{"formula": "monoclinic ZrO2", "sg": "P21/c", "case": "Al on Zr's site next to Ge on Zr's site, charge 0, spin 1/2, about C1 symmetry, nucleus: Zr with 7 O at 2.03 to 2.29 Å, 2.21 Å from the atom with the most spin", "xc": "DD-PBE0 on HSE06 geometries", "remark": "a lower, rearranged state exists", "⁹¹Zr quadrupole coupling constant C_Q [MHz]": 33.7, "site spin magnetisation (Voronoi-cell integration) [electrons]": -0.008}